Calculated properties

With MACE-MPA-0 (machine-learned potential), we obtain for an In substitutional on Ge (In(Ge)) (site 1 of 3) in La2Cu3MnGe4 (C222) (1-in-12 replacement) a substitution energy of 0.51 eV. With HSE, we obtain for HfSn3O8 (P2) a computed largest energy gap near the Fermi level of 4.101 eV and a computed electronic gap between occupied and empty levels of 4.101 eV. Calculations on Ti3NbCo4Cu2 (Amm2) with r²SCAN yield an electronic DOS in a window of about ±0.4 eV centered on the Fermi energy of 0.733 states/eV per atom, a polycrystalline shear modulus in the Voigt-Reuss-Hill approximation of 72.17 GPa, a Young's modulus E in the Hill approximation of 190.9 GPa, a Poisson's ratio (Voigt–Reuss–Hill average) of 0.323, a v_L (polycrystal) of 6.048 km/s and a transverse sound velocity v_t of the polycrystalline aggregate of 3.094 km/s. Calculations on a sheet of HfTiVSe6 (Cm) (2 layers) with r2SCAN+D3(BJ) yield a cleaving energy of 0.42 J m-2.